Simulation summary

DFT-PBEsol predicts that LaPdGaSn [R3m] (with the lattice vectors of LaPdGaAl) has a density of states within about 0.2 eV of the Fermi level of 0.526 states/eV per atom, a mean Fermi velocity of 4.863 10⁵ m/s, a Drude plasma energy (mean over directions) of 4.231 eV, a Drude plasma energy (in the basal plane) of 4.551 eV, a Drude plasma energy (along c) of 3.504 eV and a resistivity times mean free path, ρλ (mean over directions) of 14.67 10⁻¹⁶ Ω m².
DFT-PBEsol gives Pt$_2$CuGe [Cmmm] a density of states within about 0.2 eV of the Fermi level of 0.458 states/eV per atom, a mean Fermi velocity of 5.048 10⁵ m/s, a shear modulus (Hill average) of 38.56 GPa, a Young's modulus (Hill average) of 108.9 GPa, a Drude plasma energy (mean over directions) of 5.282 eV and a resistivity times mean free path, ρλ (mean over directions) of 11.27 10⁻¹⁶ Ω m².